At the HSE06 on r²SCAN geometries level, an O atom (bonded to 1 In and 3 Zn at 1.95 to 2.26 Å) in amorphous In-Zn-O with In:Zn = 1:5 (non-defective cell, melt-quench realization 6) (remark: such values missed their lab check; a learned potential made the glass) shows an electric quadrupole coupling constant C_Q of the O-17 nucleus of -1.88 MHz. According to HSE06 on r²SCAN geometries, an In atom (bonded to 5 O; 2.55 Å from the defect) at interstitial H (charge -1; as a hydroxyl; nearest metals Ga at 2.4 Å, In at 2.4 Å, In at 2.5 Å, In at 2.7 Å and In at 3.5 Å) in amorphous In-Ga oxide (In:Ga = 3:1) (remark: such values missed their lab check, which had only other elements; a learned potential made the glass; metals trap two of the electrons, and in HSE06 such forms are almost never as stable as charge +1; includes a lasting rearrangement of the glass) has a ¹¹⁵In quadrupolar coupling constant C_Q of -137 MHz. According to DFT (r2SCAN), Zr substituting for Cu at the (211) twin boundary in θ-CuAl2 (one solute atom per 0.74 nm²) (remark: not checked against measurements; a lower, rearranged form isn't counted; may depend strongly on the coverage) has a Rice-Wang change in work of separation per solute atom, solute left in its as-cleaved position (negative if embrittling) of 0.21 eV, a ΔW_sep per unit area, no solute redistribution after cleavage of 0.05 J/m2 and a solute segregation energy to the free surface of CuAl2, substitutional bulk reference, no migration to another surface site after cleavage (negative favours segregation) of -1.02 eV. At the DFT (r2SCAN) level, brittle cleavage parallel to the (001) crystallographic plane of tetragonal TiO2 (No. 141) (anatase structure, cleaved between atomic planes 1.58 Å apart, O-terminated on both faces) shows a rigid decohesion energy at an opening of 1.05 Å of 1.964 J/m2, a rigid decohesion energy at an opening of 1.4 Å of 2.280 J/m2, a rigid decohesion energy at an opening of 1.9 Å of 2.509 J/m2, a rigid decohesion energy at an opening of 2.6 Å of 2.634 J/m2, a rigid decohesion energy at an opening of 3.6 Å of 2.680 J/m2 and a decohesion energy for complete rigid separation of 2.686 J/m2.